HfF4(100) surface with one added formula unit of HfF4, reaction HfI3* + F* + HI(g) → HfI4* + HF(g) at the added Hf atom (originally bonded to 6 F), 1.52 nm^2 surface supercell
functional: ωB97M-V//r2SCAN+rVV10
remark: not checked against measurements
reaction energy of the ligand's uptake: 0.84 eV

α-AlF3(11-20), reaction AlI2* + F* + SiI4(g) → AlI3* + SiFI3(g) at a top Al atom (originally bonded to 5 F), 1.39 nm² cell
functional: RPBE//r2SCAN+rVV10
remark: not checked against measurements; a state may be metastable
reaction energy of the ligand's uptake: 0.91 eV

fluorinated α-Al2O3(0001), with 15.3 F per nm², reaction Al* + F* + NH3(g) → Al(NH2)* + HF(g) at a top Al atom (originally bonded to 3 O and 3 F), 1.37 nm² cell
functional: HSE06-D3(BJ)//r2SCAN+rVV10
remark: not checked against measurements
reaction energy of the ligand's uptake: 0.63 eV

GaF3(01-12) surface at its five-coordinated site, reaction GaBr* + F* + SiBr4(g) → GaBr2* + SiFBr3(g) at a top Ga atom (originally bonded to 5 F), 2.01 nm^2 surface supercell
functional: r2SCAN+rVV10
remark: not checked against measurements; a state may be metastable
reaction energy of the ligand's uptake: -0.39 eV